DFT results

Within LAK ΔSCF on r2SCAN geometries, a random atom in non-crystalline InGaZnO$_{4}$ formed by cooling at 270 kelvin per picosecond (defect-free) (remark: not checked against measurements; a learned potential made the glass) is found to have an average O 1s binding energy shift of 64 sites with respect to the O average in the defect-free film of 0.04 eV, a lowest O 1s core-level shift among 64 sites, relative to the mean O 1s binding energy of the defect-free film of -1.12 eV, an O 1s core-level binding energy shift relative to the O average in the defect-free film (maximum over 64 sites) of 1.18 eV, a 1-standard-deviation spread of the O 1s XPS chemical shift over 64 sites of 0.45 eV, an O 1s core-level shift (CLS) from the mean O 1s binding energy of the defect-free film, averaged over the 3 sites with 2 Ga and 1 Zn nearest neighbours of 0.29 eV and an average O 1s chemical shift for oxygen bonded to 3 Ga (4 sites, relative to the mean oxygen binding energy in the defect-free film) of 0.42 eV.